Simulation summary

[Mg(NO3)(H2O)5]+ in water, octahedral, singlet, ligand bound by 1 O; ligand, in any protonation state: nitrate by B3LYP-D4/C-PCM with 12 explicit outer waters => average Mg–O(ligand) bond length 2.171 Å, average magnesium–water bond length 2.092 Å, hydrogen-bond number N_HB (donor: solute, acceptor: outer waters) 9, number of H-bonds accepted by the solute from the outer waters 5